With HSE06 ΔSCF, we obtain for a Si atom (bonded to 3 O at 1.63 to 1.64 Å and 1 Si at 2.38 Å; 1.4 Å from the defect's centre; 2.4 Å into the amorphous SiO2 from the interface) at an O vacancy (charge 0; 2.2 Å into the amorphous SiO2 from the interface) in a stack of SiO2 film on the Si(111) substrate (remark: atoms' shifts narrowly missed their lab check; one small model of the interface; the frozen core made Si's shifts 12% too large in test molecules; includes this model's interface dipole) a ΔBE(Si 2p) vs. the interior mean of defect-free Si of 2.85 eV.